First-principles data

Within HSE06 on r²SCAN geometries, an In atom (neighbours O at 2.03, 2.07, 2.10 and 2.15 Å; nearest metal In at 3.21 Å; 2.39 Å from the defect) at an O vacancy holding one H (charge 0; as H on metal; the missing O was bonded to 2 In and 1 Ga; nearest metals In at 2.1 Å, Ga at 2.2 Å, In at 2.4 Å, Zn at 3.8 Å and In at 3.9 Å) in a-InGaZnO (In:Ga:Zn = 10:1:1) (remark: not checked against measurements; a learned potential made the glass; it may ionize in a larger cell; this method's Ga and In couplings were 30 to 70% too small in two measured radicals; the isotropic part lacks core polarization; this form is never the stable one in HSE06) is found to have a ¹¹⁵In Fermi contact hyperfine coupling of 214 MHz, a principal hyperfine parameter A$_{ii}$ of ¹¹⁵In (smallest in magnitude) of 196 MHz, a middle eigenvalue of the In-115 hyperfine matrix (ordered by magnitude) of 199 MHz and a principal hyperfine parameter A$_{ii}$ of ¹¹⁵In (largest in magnitude) of 249 MHz.
Within r²SCAN ΔSCF, O on C's site next to Si on C's site in 4H-SiC in P63mc (4H polytype, charge 0, on the C site with 4 Si at 1.89 Å, atom: Si with 4 Si at 2.17 to 2.21 Å, part of the defect) (remark: such values missed their lab check; the frozen core may make Si's shifts 10 to 20% too large) is found to have a Si 2p core-level shift with respect to the site-averaged pristine bulk value of -2.87 eV, a Si 2p BE shift due to initial-state effects, relative to the pristine bulk value averaged over Si sites of -2.52 eV and a screening contribution to the Si 2p binding-energy shift vs. the silicon site average in the pristine crystal of -0.35 eV.
the reaction NiCp(NO)* → Ni(cyclo[CCHCHCHCH])(NO)* + H* on Al-terminated NiAl(100) was studied in harmonic transition-state theory on RPBE//rev-vdW-DF2 (remark: it probably has a faster way to split), where its log10 of the reaction probability per incident gas molecule at 300 °C equals 0.0.
A Cl atom (in Cl3Si; bonded to Si; Cl-Si 2.02 Å; one of 2 alike) of the adsorbed product of the step Si2Cl6 → SiCl3* + SiCl3* (SiCl3 = trichlorosilyl) on clean AlN(10$\bar{1}$0) (adsorbed at an areal density of 1.08/nm²) was studied in r²SCAN+rVV10 (remark: the product may have lower forms), where its height h above the top non-H atom of the adsorbate-free slab equals 2.9 Å.
Within RPBE//r²SCAN+rVV10, the reaction O-H* + O-AlMe(OiPr)* → (O)2Al(OiPr)* + CH4 (later ligand exchange; following O-H* + AlMe2(OiPr) → O-AlMe(OiPr)* + CH4; the grafted Al is bonded to one O and one OH of the surface) on α-cristobalite SiO$_{2}$(101) at a hydroxyl coverage of 4.9 nm⁻² (one OH per silanol Si) (lateral cell size 1.63 nm²) (remark: not checked against measurements) is found to have a ΔE$_{rxn}$ (to separated products) of -0.82 eV, a ΔE$_{rxn}$ to the adsorbed products, prior to product desorption of -0.76 eV and a ΔE$_{des}$ (gaseous product) of -0.06 eV.
a single Sb-for-Si substitution in the surface plane of Ti$_{5}$Si$_{3}$(0001) with mixed Si/Ti termination was studied in rev-vdW-DF2 (remark: this method missed its lab check on pure metals), where its substitution energy E$_{sub}$ with SbH$_{3}$ gas minus 3/2 H$_{2}$ as the Sb reservoir and solid Si as the Si reservoir equals -2.05 eV and its solute segregation energy (zero at the corresponding site 5.1 Å deep, negative where this site is more stable) equals -1.57 eV.
Within optB88-vdW//rev-vdW-DF2, adsorbed Si$_{3}$H$_{8}$ splitting into adsorbed SiH$_{3}$SiH$_{2}$ and adsorbed SiH$_{3}$ on the Si-terminated (10$\bar{1}$2) facet of TaSi$_{2}$, precovered with 3.9 N(CH$_{3}$)$_{2}$ nm⁻² (lateral cell area: 1.53 nm²) (remark: the same calculation in rev-vdW-DF2 missed its lab check on clean surfaces' barriers; an adsorbed state may be short-lived; it may split as it lands; the surface itself rearranges; the layer rearranges into a higher form than its reference, and a lower one may exist; only an estimate, as no saddle converged) is found to have an activation barrier relative to the adsorbed reactant of 1.50 eV.
tetragonal (P42/nmc) ZrO2 with Y on 3.12% of the cation sites and H on 1.56% of the anion sites (stress-free, one quasi-random Zr31YO63H cell) was studied in HSE (remark: not checked against measurements), where its shortest edge length of the pseudo-cubic unit cell equals 5.081 Å, its middle pseudocubic lattice parameter equals 5.081 Å and its longest cell edge in the pseudocubic setting equals 5.203 Å.
A C atom (in C4H12NSi; bonded to 3 H and N; 2.5 Å above the adsorbate-free surface's top heavy atom) of reacted SiMe2(NMe2)2 (split into C4H12NSi (on Ga and O) and C2H6N (on Ga)) on bare (010) β-Ga$_{2}$O$_{3}$ (adsorbed at an areal density of 0.73/nm²) was studied in r²SCAN on r²SCAN+rVV10 geometries (remark: the surface is metastable, as it has a lower form; other products may be lower), where its C Bader charge (ground state) equals 0.27 e, its final-state Bader charge of C, including the core-hole charge equals -0.80 e and its Bader electrons gained by the adsorbate upon core-hole creation (overestimates the charge transfer) equals 0.14.
Within r²SCAN-D4/SMD//B3LYP-D4, the aqueous reaction Si(NHSiH$_{3}$)F$_{2}$-NHSiH$_{3}$ + F⁻ + NH$_{4}$⁺ (Si–N cleavage, silicon nitride cluster model) (1 M pre-complexed etchant, +3 explicit H2O, associative route) (remark: this method missed its lab check; the change with temperature is unreliable; a lower path may exist; ωB97M-V's Si-N barriers are far below those from measured etch rates) is found to have a log10 of the Eyring rate constant per bond (s⁻¹) at 80 °C and 1 M preassociated etchant of 4.8.
S replacing Sb in zinc-blende GaSb (charge +1, atom: Sb with 4 Ga at 2.65 to 2.68 Å, 4.3 Å from the defect) was studied in PBEsol ΔSCF on r²SCAN geometries (remark: such values missed their lab check, which had only other elements; one k-point can split like atoms by about 0.3 eV), where its Sb 3d XPS chemical shift relative to the defect-free host equals 0.20 eV.
Within collision-limit rate theory on PW6B95-D3(BJ)//ωB97X-D3(BJ), Sc(CH$_{3}$O)Cl$_{2}$ + CH$_{3}$OH → Sc(CH$_{3}$O)$_{2}$Cl + HCl (gas-phase protonolysis) (remark: the same calculation in ωB97M-V missed its lab check on rates; no saddle was found, and the real rate may be far lower; the pair may be trapped as a complex) is found to have a base-10 logarithm of an upper limit to the limiting high-pressure rate constant k$_{∞}$ in cm³ molecule⁻¹ s⁻¹ at 100 °C of -14.1, a base-10 logarithm of an upper limit to the limiting high-pressure rate constant k$_{∞}$ in cm³ molecule⁻¹ s⁻¹ at 200 °C of -13.2, a base-10 logarithm of an upper limit to the limiting high-pressure rate constant k$_{∞}$ in cm³ molecule⁻¹ s⁻¹ at 300 °C of -12.6 and a base-10 logarithm of an upper limit to the limiting high-pressure rate constant k$_{∞}$ in cm³ molecule⁻¹ s⁻¹ at 400 °C of -12.2.
Argon trapped by the nitrogen vacancy in ZrN in Fm$\bar{3}$m was studied in PBEsol on rescaled r²SCAN geometries (remark: not checked against measurements; the small cell strains the interstitial, raising its energy), where its log10 of the vacancy concentration per host atom required to trap 50% of the Ar at 100 °C equals -63.3, its log10 of the vacancy concentration per host atom required to trap 50% of the Ar at 400 °C equals -35.0 and its log10 of the vacancy concentration per host atom required to trap 50% of the Ar at 800 °C equals -21.8.
a near-interface V_O plus F for Al$_{2}$O$_{3}$ on As-terminated In$_{0.5}$Ga$_{0.5}$As(001) (depth 2.8 Å into a-Al$_{2}$O$_{3}$ above interface 1, the upper In$_{0.5}$Ga$_{0.5}$As(001) face with As termination) was studied in HISS (remark: one site in one model; not checked against measurements), where its F BE w.r.t. isolated atom (Fermi level at In$_{0.5}$Ga$_{0.5}$As VB maximum, positive = bound) equals 6.55 eV, its binding energy with respect to free atomic fluorine for a mid-gap Fermi level in In$_{0.5}$Ga$_{0.5}$As (positive means favourable) equals 6.13 eV and its F binding energy relative to the gas-phase atom (positive when bound, electron chemical potential at the In$_{0.5}$Ga$_{0.5}$As CBM) equals 5.71 eV.
The reaction Hf-N-H* + TiCl4 → Hf-N-TiCl3* + HCl (next cycle's ligand exchange; following N-H* + HfCl4 → N-HfCl3* + HCl and then N-HfCl3* + NH3 → N-HfCl2(NH2)* + HCl and then N-HfCl2(NH2)* + NH3 → N-HfCl(NH2)2* + HCl and then N-HfCl(NH2)2* + NH3 → N-Hf(NH2)3* + HCl; the grafted Hf is bonded to one N and two NH2 of the surface) on β-Si3N4(0001) with 6.0 NH2 and 6.0 NH per nm² (1.50 nm² cell) was studied in rev-vdW-DF2//r²SCAN+rVV10 (remark: r2SCAN+rVV10 missed its lab check on barriers; a higher saddle may lie on the way; a lower path may exist; the saddle covers only a later part of the step; the saddle covers only part of the step; the saddle may be that of another motion), where its reverse activation barrier measured from the adsorbed final state equals 0.81 eV.
Within HSE, interstitial Ti in ceria (CeO2) in Fm-3m (remark: a lower state may be missing; a further charge may be stable; this method missed its lab check) is found to have a highest stable charge state of 4 e and a minimum stable charge q$_{min}$ of 0.00 e.
interstitially incorporated Na in amorphous HfO$_{2}$ (q = +1 e, averaged over the simulation cells) was studied in RPA on r²SCAN's orbitals (remark: not checked against measurements; a learned potential made the glass; a lower path may be missing; from 1 of 4 cells), where its barrier change versus r2SCAN for 10 Å migration from the most stable site equals 0.05 eV.
A B atom (bonded to 3 F, and to O of the surface) of intact adsorbed BF3 on clean monoclinic ZrO$_{2}$($\bar{1}$11) slab (adsorbed at an areal density of 0.75/nm²) was studied in r²SCAN on r²SCAN+rVV10 geometries, where its B Bader charge (ground state) equals 2.45 e, its final-state Bader charge of B, including the core-hole charge equals 2.29 e and its Bader electrons gained by the adsorbate upon core-hole creation (overestimates the charge transfer) equals 0.49.
The reaction Sn* + 4 F* + 2 CH3OH(g) → Sn vacancy + SnF2(OCH3)2(g) + 2 HF(g) at a top Sn atom (originally bonded to 5 O and 1 F) on SnO$_{2}$(110) (rutile, fluorinated, F coverage 9.3 nm⁻²) (A = 1.29 nm² per surface cell) was studied in rev-vdW-DF2//r²SCAN+rVV10 (remark: r2SCAN+rVV10 missed its lab check on which materials etch; its electronic state is in doubt; sensitive to the slab's thickness), where its overall reaction energy per atom removed equals 5.10 eV.
A Zn atom (bonded to 3 O; 2.90 Å from the defect) at interstitial H (charge -1; as a hydroxyl; nearest metals Zn at 2.4 Å, Zn at 2.5 Å, Zn at 2.5 Å, Zn at 2.6 Å and Ga at 2.8 Å) in a-GaZnO (Ga:Zn = 1:5) was studied in HSE06 on r²SCAN geometries (remark: such values missed their lab check; a learned potential made the glass; metals trap two of the electrons, and in HSE06 such forms are almost never as stable as charge +1; includes a lasting rearrangement of the glass), where its ⁶⁷Zn C_Q equals 54.3 MHz.
Zn$_\text{i}$ migration in MoN in Pnma (lattice constants b < c < a) was studied in r²SCAN, where its Bader charge of Zn in the lowest-energy configuration equals 0.64 e, its magnetic moment of the zinc atom in the minimum-energy configuration equals 0 μ_B, its relaxation volume in the lowest-energy state equals 16.0 Å^3, its minimum Zn-N distance in the ground state equals 1.86 Å and its minimum Zn-Mo distance in the ground state equals 2.38 Å.
Within r²SCAN, an O atom (neighbours Zn at 1.91 Å (which has 4 O), Zn at 1.93 Å (4 O), In at 2.15 Å (4 O); 3.33 Å from the defect) at an O vacancy holding one H (charge -1; as H on metal; the missing O was bonded to 3 In and 1 Zn; nearest metals In at 1.6 Å, In at 2.0 Å, Zn at 2.3 Å, In at 2.7 Å and In at 3.6 Å) in a-InZnO (In:Zn = 1:3) (remark: not checked against measurements; a learned potential made the glass; it may ionize in a larger cell; metals trap two of the electrons, and in HSE06 such forms are almost never as stable as charge +1; without the cell's charged background, about 0.2 eV higher per unit of positive charge; with the core hole its sign may differ) is found to have an initial-state chemical shift of the O 1s binding energy from its mean in the defect-free film of -1.15 eV and an initial-state chemical shift of the O 1s XPS binding energy from the same atom's defect-free value of -0.86 eV.
Within LC-ωPBE-D3(BJ)/SMD//B3LYP-D4, the reaction of HF with Si(OH)$_{3}$–OSi(OH)$_{3}$ (model compound for SiO$_{2}$) that cleaves the Si–O linkage in aqueous solution (1 further explicit water, etchant at 1 mol/L, associative path) (remark: this method missed its lab check) is found to have a Gibbs free energy barrier at 25 °C (largest rise from the reactants or any preceding minimum) of 70.1 kJ mol⁻¹ and a common logarithm of the transition-state theory (TST) rate per bond per second in 1 molar etchant at 25 °C of 0.5.
Within HSE, Sb replacing La in hexagonal La$_{2}$O$_{3}$ (N↑ − N↓ equivalent to 0 μB at q = 0 and 1 μB at q = -1) (remark: one charge is never the lowest (negative U); the host also self-traps holes; from an extrapolated curve; such barriers missed their lab check, and real ones can be far lower) is found to have a Marcus activation energy for hole capture by the defect in charge state -1 of 0.88 eV.
Mo substituting for Si at the coincidence interface of tetragonal MoSi$_{2}$(110) with Ti(0001) (one antisite atom per 0.71 nm², matched at 4:9 surface cells, rotated by 0.1°, Ti strained by 2.8% and 2.5%) was studied in r²SCAN (remark: not checked against measurements; an idealized interface, with no sites tried inside the Ti; a lower, rearranged form isn't counted; the conductor would break within itself first), where its free-surface segregation energy from a substitutional site in bulk MoSi2 (negative if bound) (antisite atom on the Ti fracture surface) equals -0.51 eV.
*N$_{2}$O → *NO + *N on Mo(110) predosed with oxygen to 10.7 atoms nm⁻² (lateral cell area: 1.12 nm²) was studied in harmonic transition-state theory on optB88-vdW//rev-vdW-DF2 (remark: the same calculation in rev-vdW-DF2 missed its lab check on clean surfaces' barriers; the layer has a lower arrangement that the search missed; the barrier may be far too high, as the path may not begin at the reactant's lowest pose; the layer rearranges into a higher form than its reference, and a lower one may exist; the barrier may be far too high, as the top wasn't joined to the reactant; no saddle, as the path falls straight to the products), where its log10 of the reactive sticking coefficient at 300 °C, neglecting site blocking by the layer equals 0.0.
V_C at a 30° Shockley partial in C in Fd$\bar{3}$m (Burgers vector 1/6⟨112⟩, line along ⟨110⟩, glide plane (111), core structure: glide set, with its core atoms paired along the line, one defect per 10.1 Å of line) was studied in dielectric-dependent r²SCAN hybrid on r²SCAN geometries (remark: the same calculation in r2SCAN missed its lab check in Si), where its binding energy to the dislocation in charge state -1 (positive = attractive) equals 2.22 eV.
A surface Ta atom (bonded to 5 N, and to C of the adsorbate; 0.5 Å below the adsorbate-free surface's top heavy atom; one of 2 alike) beside intact adsorbed C2H4 on bare cubic TaN(100), distorted (coverage 0.65 per nm²) was studied in r²SCAN on r²SCAN+rVV10 geometries (remark: the thin slab distorts; the surface is metastable, as it has a lower form), where its Ta Bader charge (ground state) equals 1.95 e and its final-state Bader charge of Ta, including the core-hole charge equals 1.42 e.
an adlayer of CH3 on Al/Cu-terminated η2-CuAl(001) (axes b < c < a) (1.23 nm² cell) was studied in optB88-vdW//rev-vdW-DF2 (remark: not checked against measurements; the surface itself rearranges), where its E$_{ads}$ per adsorbate at 9.7 nm⁻² (average, negative = bound) equals -1.90 eV.
Within r²SCAN+rVV10, a shorted capacitor of wurtzite Al0.67Sc0.33N (0001) on Pt(111) and under W-ended WN(0001) (8 cation planes thick, ordered alloy with zigzag chains of the rarer cation, fcc Pt and NiAs-type WN strained to fit the film, abrupt single-domain model, polarized away from the top interface, planes counted from the interface that the polarization points away from) (remark: not checked against measurements) is found to have a layer-resolved density of states at E$_{F}$ for cation layer 7 of 0.011 per eV per cation and a layer-resolved density of states at E$_{F}$ for cation layer 8 of 0.021 per eV per cation.
H$_{3}$PO$_{4}$ etching of the B–N bond of B(NH$_{2}$)(OH)–NHB(NH$_{2}$)$_{2}$ in water, a cluster representation of boron nitride (explicit solvation by 3 further H2O, 1 mol dm⁻³ etchant, by an associative mechanism) was studied in ωB97M-V/SMD//B3LYP-D4 (remark: this method missed its lab check), where its E$_{el}$(product complex) − E$_{el}$(separated reactants) equals -139.8 kJ mol⁻¹.
Pt in an interstitial position in zinc-blende GaAs (zero net charge) was studied in r²SCAN + T-matrix (remark: not checked against measurements; rough, as an atom is too loosely held to be harmonic), where its lowest resonant phonon-scattering frequency, sharp or broad, from the scattering phase shifts equals 0.52 THz.